DFT results

K2CaSn2S4 (C2/m), +2.4% biaxial strain in the (100) plane | PBEsol (remark: doubtful) | static dielectric constant: 16.7
MgY$_2$O$_4$ (Fd-3m) | r2SCAN | static dielectric constant: 12.6
Ti$_2$Pt$_2$GeSi (R3m), under biaxial strain of -3% in the (0001) plane, other dimensions fixed | r2SCAN | static dielectric constant: 20.7
InGaO$_3$ (Pcca) | PBEsol (remark: doubtful) | static dielectric constant: 38.3
ScTlSe$_2$ (P6$_3$/mmc) | PBEsol (remark: doubtful) | static dielectric constant: 27.4
ZnInAlS$_4$ (I-4) | r2SCAN | static dielectric constant: 8.3
Li$_2$RaSiS$_4$ (I-42m) | PBEsol | static dielectric constant: 9.0
CsK$_3$Au$_2$Sb$_2$ (Pm), in the CsK$_3$Au$_2$As$_2$ lattice | PBEsol (remark: doubtful) | static dielectric constant: 12.3